Calculations on Cd4SO3 (P-43m) with HSE06 yield a me* of 0.13 mₑ. Calculations on Fr2AgBiBr5Cl (I4mm) with PBEsol yield a me* of 0.29 mₑ. With r2SCAN, we obtain for Pb3Mg2Se2Te3 (Imm2) (remark: doubtful) a me* of 1.05 mₑ. With rSCAN, we obtain for AgCaLaS₃ (P2₁/m, monoclinic) a me* of 0.52 mₑ. Calculations on Cu2InAlO4 (P2/m) with mBJ yield a me* of 0.64 mₑ. Calculations on Ag2GaBO4 (I-4) with mBJ yield a me* of 0.42 mₑ. With HSE06, we obtain for BaCaOTe (P63mc) a me* of 0.35 mₑ. With r2SCAN, we obtain for Cu₂GaInO₄ (P-6m2, hexagonal) a me* of 0.52 mₑ. With HSE06, we obtain for BaMg₅P₄ (P-3m1, trigonal) a me* of 0.43 mₑ. Calculations on CdSSe₂TeZn₃ (Cm, monoclinic) with HSE06 yield a me* of 0.14 mₑ. With HSE06, we obtain for Cd₂S₃TeZn₂ (Cm, monoclinic) a me* of 0.16 mₑ. With PBEsol, we obtain for Al₃AsBP₃ (Pmm2, orthorhombic) a me* of 0.39 mₑ. Calculations on Br₂Cl₂GeNa₂ (Cmmm, orthorhombic) with PBEsol yield a me* of 0.51 mₑ. Calculations on GaS₅SrTa (C2/c, monoclinic) with HSE06 yield a me* of 0.24 mₑ. With MS2, we obtain for CaNaP (F-43m, cubic) a me* of 0.63 mₑ. Calculations on ordered ZnSe₀.₆Te₀.₄ (Imm2, orthorhombic) with r2SCAN yield a me* of 0.12 mₑ.